Crystal; Space group; System; Method; Remark; Defect formation enthalpy ΔHf [eV]
HgCrF6; R-3, no. 148; neutral interstitial argon, 32-site supercell, all Δμ = 0 relative to the elemental phases; r2SCAN meta-GGA; doubtful; 1.50
MgCdZn2Te4; R3m; neutral Te vacancy (next to 3 Mg and 1 Zn), 32-atom cell, from the pure elements; MACE-MPA-0 (machine-learned potential); -; 3.57
Ga2MnWO8; Cmmm, no. 65; neutral interstitial hydrogen, 24-site supercell, all Δμ = 0 relative to the elemental phases; DFT (PBEsol); doubtful; -0.90
IrCuIn4; P4/mmm; neutral In-on-Cu antisite, 24-atom cell, from the pure elements; r2SCAN meta-GGA; -; 0.50
CuRhSiS4; Imma, no. 74; neutral vacant rhodium site, 56-site supercell, all Δμ = 0 relative to the elemental phases; r²SCAN+D3(BJ)-ATM+SOC; doubtful: it includes the strain energy of another functional's geometry; 4.24
Ti2Ta5; I4/mmm, no. 139; neutral vacant tantalum site (next to 13 Ta and 1 Ti), 35-site supercell, μ_Ta at the Ta-rich limit; vdW-DF2; doubtful: it includes the strain energy of another functional's geometry; 1.59
Li2PdSb; F-43m, no. 216; neutral vacant antimony site, 32-site supercell, all Δμ = 0 relative to the elemental phases; HSE06 hybrid DFT; doubtful: it includes the strain energy of another functional's geometry; 2.42
NbWTe4; P-3m1, no. 164; neutral vacant niobium site, 48-site supercell, all Δμ = 0 relative to the elemental phases; r²SCAN+SOC; doubtful: it includes the strain energy of another functional's geometry; 2.56
SrMgAl3; I-4m2, no. 119; neutral magnesium interstitial, 45-site supercell, all Δμ = 0 relative to the elemental phases; MACE-MPA-0 (machine-learned potential); -; 1.80
Nb6CP2; C2/m, no. 12; neutral vacant niobium site (3-fold site), 27-site supercell, all Δμ = 0 relative to the elemental phases; HSE06 hybrid DFT; doubtful: it includes the strain energy of another functional's geometry; 3.57
BaOsFeO6; P312, no. 149; neutral interstitial argon, 27-site supercell, all Δμ = 0 relative to the elemental phases; r2SCAN meta-GGA; doubtful: the reference from which the result counts may be unsound; 1.85
Mg6CdZnO8; C2/m, no. 12; neutral vacant oxygen site (site 2 of 4), 32-site supercell, all Δμ = 0 relative to the elemental phases; BEEF-vdW; doubtful: it includes the strain energy of another functional's geometry; 4.43